tetragonal Ga1 Ni1 Zn1 (P4₂/mmc, no. 131) was studied in HSE06 (remark: doubtful: it includes the strain energy of another functional's geometry), where its E_f equals -0.31 eV atom⁻¹.
Within HSE06, BaCo3Pb2 (P6/mmm) (remark: doubtful: the cell isn't fully relaxed) is found to have an E_f of 0.07 eV atom⁻¹.
Within PET-OMat-S (machine-learned potential), V2Ni3Pd3 (Pmmm) (1 + 1 superlattice) is found to have an E_f of -0.20 eV atom⁻¹.
Within PET-OMat-S (machine-learned potential), hexagonal Ba1 Pb2 Rh3 (P6/mmm, no. 191) is found to have an E_f of -0.20 eV atom⁻¹.
orthorhombic Al1 Cu2 (Pnma, no. 62) was studied in PBEsol, where its E_f equals -0.21 eV atom⁻¹. Experiment gives Al1 Cu2 (γ) a formation enthalpy of -68.9 kJ/mol.
Within PET-MAD-S 1.6 (machine-learned potential), orthorhombic Ge3 Si1 Ta1 Zr1 (Pmm2, no. 25) (1/1 superlattice) is found to have an E_f of -0.24 eV atom⁻¹.
Within HSE06, monoclinic Ca1 Cu1 La1 Se3 (P2₁/m, no. 11) is found to have an E_f of -1.73 eV atom⁻¹.
rhombohedral C1 Mg1 Nb2 (R-3m, no. 166) was studied in r2SCAN+SOC, where its E_f equals -0.35 eV atom⁻¹.